Compound; Space group; Case; Method; Remark; Result; experimental value
iron(II) telluride (FeTe); Cmme; -; rev-vdW-DF2; -; "mean density of states in a window of roughly ±0.4 eV centred on EF 0.830 states/eV per atom; largest atomic spin magnetic moment 1.785 μ_B"; FeTe (P4/nmm): ordered moment 2 μB (for Fe)
In3GaSe4; Cm; uniaxial [010] strain of +3.6%; PBE+D3(BJ); -; "strain energy 6.102 meV/atom; uniaxial stress (+ tensile, − compressive) 1.874 GPa"; -
InGaAlN3; P3m1; -; SevenNet-0 (machine-learned potential); -; elastic tensor component C44 63.28 GPa; -
EuHfS3; Pnma; -; PBE+U; -; cell volume per atom 23.1 Å3/atom; -
NiCuAl2; Cmmm; -; SevenNet-l3i5 (machine-learned potential); -; formation energy from the elements -0.33 eV atom⁻¹; -
c-Zr3N4; I-43d; -; LDA; -; CBM effective mass 0.34 m_0; -
Ga7AlP3As5; Cm; -1.5% uniaxial strain along [001]; PET-OMAD-S (machine-learned potential); -; cell volume per atom 21.6 Å3/atom; -
moissanite-6H (silicon carbide); -; (0001) biaxial strain, ε = +1%; HSE06@PBE; -; computed band gap Eg 2.93 eV; unstrained SiC (6H, P63mc): band gap 3.02 eV (298 K)
TaTi2VO8; Pmmm; -; PBEsol; -; cell volume per atom 10.6 Å3/atom; -
L21 TiNi2In; -; (001) biaxial strain, ε = -0.75%; MACE-MPA-0 (machine-learned potential); -; cell volume per atom 14.3 Å3/atom; -
CoHgPb4; I422; -; PBE; -; cell volume per atom 26.1 Å3/atom; -
CuAu-ordered silver indium selenide; -; -; SevenNet-l3i5 (machine-learned potential); -; lowest optical phonon frequency at Γ (imaginary shown as negative) 36.92 1/cm; -
TiNbN2; P4/mmm; -0.8% biaxial strain in the (001) plane; r2SCAN+rVV10; -; "mean density of states in a window of roughly ±0.2 eV centred on EF 0.439 states/eV per atom; Fermi-surface average of vF 8.127 10⁵ m/s"; -
CaH2O2; P-3m1; (0001) biaxial strain, ε = +1.5%; PBE+D3(BJ); -; "a 3.642 Å; c-axis lattice parameter 4.717 Å; volumetric mass density 2.271 g cm⁻³; mean NN distance 1.256 Å; shortest bond length from H to its first coordination sphere 0.974 Å; distance from hydrogen to the furthest atom in its first coordination sphere 0.974 Å"; "unstrained CaH2O2 (CdI2 type, P-3m1): a = 3.584, c = 4.896 Å; unstrained CaH2O2 (portlandite, P-3m1): density 2.24 g/cm³"
Ga4P2AsSb; Pmm2; -; PBEsol; doubtful: it includes the strain energy of another functional's geometry; formation energy from the elements -0.26 eV atom⁻¹; -
KBaZrNbO6; F-43m; -; MACE-MPA-0 (machine-learned potential); -; lowest optical phonon frequency at Γ (imaginary shown as negative) 60.86 1/cm; -
NaInSnO4; Pmc21; -; r²SCAN; -; CBM effective mass 0.27 m_0; -
Mg2CdHgTe4; Cm; -; mBJ; -; hole effective mass (harmonic mean over directions) 0.381 m_0; -
wurtzite CdS; P63mc; -; LDA; -; CBM effective mass 0.10 m_0; electron mass 0.21 m_e (average weighted mass)
Li2TaO2; P-3m1; [010], [100] shear strain component = +4.5%; PBEsol; -; "strain energy 2.874 meV/atom; shear stress 2.846 GPa"; -
SnGe2SiO8; Pm; uniaxial [010] strain of -3%; PBEsol; -; computed band gap Eg 1.96 eV; -
hexagonal rhenium diboride; -; P = 1.5 GPa; TPSS; -; mean density of states in a window of roughly ±0.2 eV centred on EF 0.215 states/eV per atom; -
VMn; Pm-3m; -; LDA; -; "mean density of states in a window of roughly ±0.2 eV centred on EF 0.355 states/eV per atom; Fermi-surface average of vF 5.345 10⁵ m/s"; -
TbIrCoSi2; P4/nmm; -; PBE; -; cell volume per atom 16.1 Å3/atom; -